Simulation summary

| crystal | case | theory | remark | relative energy of substitutional Bi, referenced to the most stable Bi state there [eV] | ΔE(Bi_Cu–V_Cu) vs. the lowest-energy Bi configuration there [eV] |
|---|---|---|---|---|---|
| Bi diffusing along the Cu(111)/TiN(111) CSL interface (N termination) | matched at 4:3 surface cells, rotated by 30°, TiN strained by -2.4% and -2.4% | RPBE | the same calculation in r2SCAN missed its lab check; an idealized interface | 0.37 | 0.00 |